At the r2SCAN molecular dynamics level, one impact of a neutral 6.8 eV Xe atom on clean (111)-oriented platinum surface (45° off normal, 0 K slab, initial line of flight 0.44 and 1.89 Å from two Pt atoms of the top layer, depth z positive into the slab from the outermost host atom) (remark: one trajectory, not a mean) shows a distance from the projectile to its nearest atom (at 1.3 fs) of 4.44 Å, a distance from the projectile to its nearest atom (at 24 fs) of 3.82 Å, a distance from the projectile to its nearest atom (at 44.4 fs) of 3.30 Å, a distance from the projectile to its nearest atom (at 64.8 fs) of 2.83 Å, a distance from the projectile to its nearest atom (at 85.8 fs) of 2.48 Å and a distance from the projectile to its nearest atom (at 108.8 fs) of 2.40 Å.
According to r2SCAN molecular dynamics, one impact of a neutral 25 eV Ar atom on bare Si(100)-p(2×2) surface with asymmetric dimers (incident along the normal, on a line that passes 1.31 Å from Si 0.7 Å below the top and 0.90 Å from Si 1.4 Å below the top, slab at 0 K, depths below the host's highest atom, negative above it) (remark: one trajectory, not a mean) has a distance from the projectile to its nearest atom (at 1.2 fs) of 3.77 Å, a distance from the projectile to its nearest atom (at 7.1 fs) of 3.17 Å, a distance from the projectile to its nearest atom (at 13 fs) of 2.59 Å, a distance from the projectile to its nearest atom (at 19.1 fs) of 2.07 Å, a distance from the projectile to its nearest atom (at 25.9 fs) of 1.72 Å and a distance from the projectile to its nearest atom (at 27.5 fs) of 1.71 Å.
According to r2SCAN molecular dynamics, one impact of a neutral 15 eV He atom on clean (100)-oriented tungsten surface (normal impact, in-plane distance from the aim point 0.42 Å for outermost-layer W and 1.76 Å for W at depth 1.5 Å, sample at 0 K, depths referenced to the topmost host atom, negative outward) (remark: one trajectory, not a mean) has a distance from the projectile to its nearest atom (at 14.7 fs) of 1.89 Å, a distance from the projectile to its nearest atom (at 17.3 fs) of 2.27 Å, a distance from the projectile to its nearest atom (at 19.8 fs) of 2.50 Å, a distance from the projectile to its nearest atom (at 22.3 fs) of 2.87 Å, a distance from the projectile to its nearest atom (at 24.8 fs) of 3.32 Å and a distance from the projectile to its nearest atom (at 27.3 fs) of 3.84 Å.
According to r2SCAN molecular dynamics, one impact of a neutral 36 eV Ar atom on graphite(0001) (incident along the normal, on a line that passes 0.70 Å from C at the top and 0.72 Å from C at the top, slab at 0 K, depths below the host's highest atom, negative above it) (remark: one trajectory, not a mean) has a distance from the projectile to its nearest atom (at 66.8 fs) of 2.89 Å, a distance from the projectile to its nearest atom (at 93.7 fs) of 2.69 Å, a distance from the projectile to its nearest atom (at 113.4 fs) of 2.62 Å, a distance from the projectile to its nearest atom (at 128.3 fs) of 2.92 Å and a distance from the projectile to its nearest atom (at 144.3 fs) of 3.42 Å.